Computed values

Au₃Co₂Ti₃ (space group No. 189), sheared by +3.38% between the [112̄0] and [0001] axes
functional: r2SCAN meta-GGA
mean distance to the closest neighbouring atom: 2.556 angstrom
minimum first-shell coordination distance d_min of Ti: 2.483 angstrom

Fe3PtPd2Ni2 (space group Amm2)
functional: EAM (force field)
G_Hill: 43.32 GPa
Young's modulus E in the Hill approximation: 118.8 GPa
ν (Hill average): 0.371
aggregate compressional wave velocity VP: 4.303 km/s
polycrystalline transverse sound velocity: 1.948 km/s
Debye temperature (elastic): 281.1 K

InF₃ (space group No. 167), -3% isotropic strain within the (0001) plane
functional: r2SCAN meta-GGA
remark: doubtful
hole conductivity effective mass (directional harmonic mean): 3.255 m_0

PtCaSb₂ (space group No. 129)
functional: SevenNet-0 (machine-learned potential)
remark: without LO-TO splitting
highest-frequency Γ mode without LO–TO splitting: 148 1/cm

Cu₂V₃Ta (space group No. 2)
functional: PET-OMAD-S (machine-learned potential)
G_Hill: 51.77 GPa
Young's modulus E in the Hill approximation: 140.9 GPa
highest Γ-point phonon frequency of the simulation cell: 295.1 1/cm
configurational energy (Amm2 ordering taken as zero): 2.257 meV/atom
ν (Hill average): 0.361
aggregate compressional wave velocity VP: 4.974 km/s

Hg₄Na₂KCsP₄ (space group No. 107)
functional: r2SCAN meta-GGA
remark: doubtful
cell length c: 16.45 angstrom

Y₂S₂Se (space group No. 71), same cell size and shape as Bi₂S₂Se
functional: r2SCAN meta-GGA
remark: doubtful
hole conductivity effective mass (directional harmonic mean): 0.791 m_0

Cs2Ag2NiPdSe4 (space group Pmm2)
functional: BLYP
remark: doubtful: it includes the strain energy of another functional's geometry
ΔHf: -0.41 eV per atom

Ga3Al4As6Sb (space group Imm2)
functional: DFT (PBEsol)
mean atomic volume: 23.7 Å3/atom

AgCu₂Au (space group No. 123)
functional: DFT (PBEsol)
ΔHf: 0.00 eV per atom

CdSe (space group No. 136), +1.5% isotropic strain within the (100) plane
functional: PBE0
computed smallest valence-to-conduction band gap at the same k-point: 2.048 eV
measured: unstrained CdSe (hexagonal, P63mc): band gap = 1.8 eV

Mn3Pd4In (space group I4/mmm)
functional: PET-OMat-S (machine-learned potential)
remark: not the ground state
incompressibility: 123 GPa

RuTiZrHfN₄ (space group No. 10), +3% isotropic strain within the (001) plane
functional: DFT-LDA
electronic DOS in a window of about ±0.2 eV centered on the Fermi energy: 0.747 states/eV per atom

Fe5Ga2Ge (space group I4/mmm)
functional: SevenNet-0 (machine-learned potential)
ΔHf: -0.13 eV per atom

Ba₃GeO₅ (space group No. 215)
functional: DD-RSH-CAM
computed band gap: 5.19 eV

Ta2WMoSe8 (space group P-6m2), +1.6% uniaxial strain along [11-20]
functional: LAK
electronic DOS in a window of about ±0.4 eV centered on the Fermi energy: 0.338 states/eV per atom